Calculated properties

compound & space group & case & measured & method & remark & γ$_{surf}$ [J/m2] \\
\hline
Sc$_3$InN$_2$ & P6$_3$/mmc, #194 & (10$\bar{1}$1) facet & - & DFT (r2SCAN) & - & 1.49 \\
Hf$_3$Al & Pm$\bar{3}$m, #221 & (1 0 0) facet & - & DFT (r2SCAN) & - & 2.00 \\
MnSn$_3$O$_8$ & Pmmm, #47 & (1 0 0) facet & - & r²SCAN+rVV10 & - & 1.46 \\
Cu2AuPS4 & I-42m & (001) surface & - & r²SCAN+rVV10 & - & 0.48 \\
PdGa$_5$Al$_3$O$_{14}$ & Cm, #8 & (4 0 $\bar{3}$) facet & - & DFT (r2SCAN) & may be polar & 1.40 \\
ThTe$_3$ & P2$_1$/m, #11 & (0 0 1) facet & - & r²SCAN+D4 & - & 0.12 \\
Si$_2$ON$_2$ & Aea2, #41 & (0 1 1) facet & - & DFT (r2SCAN) & may be polar & 2.87 \\
CaAg$_3$HfTa$_3$O$_{12}$ & R3c, #161 & (10$\bar{1}$0) facet & - & DFT (r2SCAN) & - & 1.17 \\
Ba2ScSbO3 & P4/nmm & (001) surface & - & r²SCAN+rVV10 & - & 0.73 \\
Zr$_3$Ni$_2$Si$_3$ & Pnma, #62 & (1 0 2) facet, no spin & - & DFT (r2SCAN) & - & 1.84 \\
LuRhO3 & Pnma & (111) surface & - & DFT (r2SCAN) & may be polar & 1.99 \\
LaAuSn & F-43m & (100) surface & - & DFT (r2SCAN) & - & 0.92 \\
BaSrPdTiO$_6$ & F$\bar{4}$3m, #216 & (2 1 1) facet & - & DFT (r2SCAN) & may be polar & 1.35 \\
Sr$_2$ZrGeO$_6$ & I4/m, #87 & (2 1 1) facet & - & DFT (r2SCAN) & - & 1.31 \\
Mg$_3$NiV$_4$P$_{16}$O$_{48}$ & P2, #3 & (1 1 $\bar{1}$) facet & - & r²SCAN+U & may be polar & 0.86 \\
CoNiSi$_2$ & P2$_1$, #4 & (0 1 0) facet, no spin & - & DFT (r2SCAN) & - & 1.48 \\
Hg$_8$Cd$_7$PdO$_{16}$ & P2$_1$/c, #14 & (0 2 1) facet & - & DFT (r2SCAN) & - & 0.51 \\
PtRuP$_8$F$_{24}$ & Cmm2, #35 & (0 1 0) facet & - & r²SCAN+rVV10 & - & 0.10 \\
Pt$_8$Sn & P$\bar{3}$1m, #162 & (0001) facet & - & DFT (r2SCAN) & - & 1.46 \\
Sc2ZrN2 & R-3m & (01-18) surface & - & r²SCAN+rVV10 & - & 1.70 \\
PdCs$_8$I$_6$(101) surface & I4/mmm & - & - & r²SCAN+rVV10 & - & 0.23 \\
hexagonal ZnTe & P6$_3$mc, #186 & (10$\bar{1}$0) facet & ZnTe (F-43m): surface energy 0.56 J/m² ((110) face, fracture energy, fracture experiments) & DFT (r2SCAN) & - & 0.28 \\
Ag$_2$HgSnS$_4$ & I$\bar{4}$, #82 & (1 0 1) facet & - & r²SCAN+rVV10 & - & 0.43 \\
CsDyTe4 & P4/nbm & (110) surface & - & r²SCAN+rVV10 & - & 0.44 \\
Y2NiGa & Amm2 & (001) surface, no spin & - & DFT (PBEsol) & - & 0.92 \\
BaLaAlTiO6 & P4bm & (100) surface & - & DFT (PBEsol) & - & 1.23 \\
Zr$_4$CuAl$_7$ & P$\bar{3}$m1, #164 & (10$\bar{1}$0) facet & - & DFT (r2SCAN) & - & 1.84 \\
LiScNbAl & F$\bar{4}$3m, #216 & (1 0 0) facet & - & DFT (r2SCAN) & - & 1.58 \\
Na14Li & P42/mnm & (001) surface & - & DFT (r2SCAN) & - & 0.25 \\
CdZnIn4Se4S4 & F-43m & (310) surface & - & DFT (r2SCAN) & - & 0.51 \\
Ba$_2$O & Ibam, #72 & (1 1 0) facet & - & r²SCAN+rVV10 & - & 0.25 \\
Ti$_6$NbV$_7$S$_{26}$ & P$\bar{3}$, #147 & (10$\bar{1}$1) facet & - & DFT (r2SCAN) & - & 0.37 \\